Calculated properties

Formula & Symmetry & Theory & Result \\
\hline
LuAuSe$_2$ & R$\bar{3}$m & r²SCAN+rVV10 & V/N 28 Å3/atom \\
Rb$_2$MnPdCl$_6$ & P4/mmm & r²SCAN+U+rVV10 & ρ 3.66 g/cm3; signed distance to the hull of all other phases (positive above) 11 meV atom⁻¹ \\
LaAuAl & P-62m & DFT-r2SCAN & net spin moment 0.0 μB per atom \\
Mg$_8$Mn$_2$Ge$_5$ & I4/m & r²SCAN+rVV10 & calculated band gap 0.4 eV \\